DFT results

We ran BEEF-vdW on hexagonal SrPdO3 in P6_3/mmc and found that its average electron effective mass is 1.10 m₀.

We ran GLLB-SC on 1T-hafnium(IV) selenide and found that its average electron effective mass is 0.50 m₀.